Ba2InSbO6 (space group Fm-3m) was studied in r2SCAN meta-GGA, where its calculated smallest direct gap equals 1.659 eV.